First-principles data

Q: What does HSE06 with spin–orbit coupling give for electrons in RbY2CuS4 [Cmcm]?
A: The S (300 K, doping 1e+18 cm⁻³) is -465 uV/K, the S (300 K, doping 1e+19 cm⁻³) is -271 uV/K, the S (300 K, doping 1e+20 cm⁻³) is -106 uV/K and the S (300 K, doping 1e+21 cm⁻³) is -23 uV/K.